DFT results

formula  space group  system  functional  remark  result
double perovskite Ca2O6SiTi  -  +1.5% biaxial strain in the (001) plane  r²SCAN  -  energy difference ΔE with respect to the unstrained lattice 5.739 meV atom⁻¹; avg. in-plane stress (+ = tension) 5.860 GPa
tetragonal ordered Hf0.5Zr0.5O2  I41/a  -1% uniaxial strain along [001]  GGA-PBE  -  energy difference ΔE with respect to the unstrained lattice 1.075 meV atom⁻¹; applied uniaxial stress (σ > 0 for tension) -2.685 GPa
PtCo3GeSi3  Pm  +1.2% biaxial strain in the (001) plane  MACE-MPA-0 (machine-learned potential)  -  energy difference ΔE with respect to the unstrained lattice 3.242 meV atom⁻¹; avg. in-plane stress (+ = tension) 3.299 GPa
rhombohedral Al4C3  R-3m  +4.5% biaxial strain in the (11-20) plane  GGA-PBE  -  energy difference ΔE with respect to the unstrained lattice 47.46 meV atom⁻¹; avg. in-plane stress (+ = tension) 13.59 GPa
Cu3Ti-type Cu3Sn  -  -1.2% biaxial strain in the (001) plane  SevenNet-l3i5 (machine-learned potential)  -  energy difference ΔE with respect to the unstrained lattice 1.270 meV atom⁻¹; avg. in-plane stress (+ = tension) -1.190 GPa
hcp Ag  P63/mmc  -1% uniaxial strain along [0001]  EAM (force field)  -  energy difference ΔE with respect to the unstrained lattice 0.762 meV atom⁻¹; applied uniaxial stress (σ > 0 for tension) -1.411 GPa
Te-I  -  +2% uniaxial strain along [11-20], other dimensions held  PBE+D3  -  energy difference ΔE with respect to the unstrained lattice 1.857 meV atom⁻¹; applied uniaxial stress (σ > 0 for tension) 0.838 GPa
orthorhombic AsGaInSb  Pmm2  +1.5% biaxial strain in the (010) plane  PET-OMat-S (machine-learned potential)  -  energy difference ΔE with respect to the unstrained lattice 3.768 meV atom⁻¹; avg. in-plane stress (+ = tension) 1.333 GPa
AsBiSe2Te  -  atomically thin sheet, -2% biaxial strain in its plane  PET-OMAD-S (machine-learned potential)  -  energy difference ΔE with respect to the unstrained lattice 4.977 meV atom⁻¹; mean in-plane stress (σxx + σyy)/2 (negative in compression) -1.557 N/m
Ba2TiSnO6  Pmm2  +0.75% biaxial strain in the (001) plane  MACE-MPA-0 (machine-learned potential)  -  energy difference ΔE with respect to the unstrained lattice 1.335 meV atom⁻¹; avg. in-plane stress (+ = tension) 2.009 GPa
rhombohedral AgNi  R-3m  +3% biaxial strain in the (11-20) plane  SevenNet-l3i5 (machine-learned potential)  -  energy difference ΔE with respect to the unstrained lattice 15.92 meV atom⁻¹; avg. in-plane stress (+ = tension) 5.593 GPa
MgZnO2  P3m1  +0.75% biaxial strain in the (11-20) plane  GGA-PBE  -  energy difference ΔE with respect to the unstrained lattice 0.675 meV atom⁻¹; avg. in-plane stress (+ = tension) 1.321 GPa
ScInN2  Pmn21  +2.4% uniaxial strain along [001]  MACE-MPA-0 (machine-learned potential)  -  energy difference ΔE with respect to the unstrained lattice 2.359 meV atom⁻¹; applied uniaxial stress (σ > 0 for tension) 2.124 GPa
trigonal AlAs3In5P3  P3m1  +5.4% shear strain between [11-20] and [1-100]  GGA-PBEsol  -  energy difference ΔE with respect to the unstrained lattice 8.100 meV atom⁻¹; τ 1.843 GPa
Ta2CN  P3m1  -3% biaxial strain in the (0001) plane  MACE-MPA-0 (machine-learned potential)  -  energy difference ΔE with respect to the unstrained lattice 18.53 meV atom⁻¹; avg. in-plane stress (+ = tension) -8.045 GPa
TaMoCo2  Cmmm  +2.4% shear strain between [001] and [100]  GGA-PBE  -  energy difference ΔE with respect to the unstrained lattice 0.608 meV atom⁻¹; τ 0.571 GPa
SiGeO4  I41md  -2% uniaxial strain along [001]  PET-MAD-S 1.6 (machine-learned potential)  -  energy difference ΔE with respect to the unstrained lattice 5.958 meV atom⁻¹; applied uniaxial stress (σ > 0 for tension) -11.37 GPa
monoclinic ordered Sn0.3125Ge0.6875  Pm  +0.8% biaxial strain in the (001) plane  r²SCAN  -  energy difference ΔE with respect to the unstrained lattice 1.256 meV atom⁻¹; avg. in-plane stress (+ = tension) 1.091 GPa
Mg5Zn2O7  R-3m  +4.5% uniaxial strain along [11-20], other dimensions held  rigid-ion Morse (force field)  -  energy difference ΔE with respect to the unstrained lattice 16.79 meV atom⁻¹; applied uniaxial stress (σ > 0 for tension) 12.04 GPa
monoclinic ordered Mg0.25Zn0.75O  Cm  +1% uniaxial strain along [001]  PW91  -  energy difference ΔE with respect to the unstrained lattice 0.310 meV atom⁻¹; applied uniaxial stress (σ > 0 for tension) 0.981 GPa
monoclinic O5WZr  Pm  +2% biaxial strain in the (001) plane  r²SCAN  doubtful  energy difference ΔE with respect to the unstrained lattice 9.490 meV atom⁻¹
rhombohedral ordered AlP0.5As0.5  R3m  -1% biaxial strain in the (0001) plane  r2SCAN+D3(BJ)  -  energy difference ΔE with respect to the unstrained lattice 2.657 meV atom⁻¹; avg. in-plane stress (+ = tension) -1.963 GPa
In3AlO6  R3  -0.8% biaxial strain in the (0001) plane  GGA-PBE  -  energy difference ΔE with respect to the unstrained lattice 1.866 meV atom⁻¹; avg. in-plane stress (+ = tension) -2.889 GPa
trigonal Co3Rh3Ru2  P3m1  +3% biaxial strain in the (0001) plane  GGA-PBEsol  doubtful  energy difference ΔE with respect to the unstrained lattice 35.85 meV atom⁻¹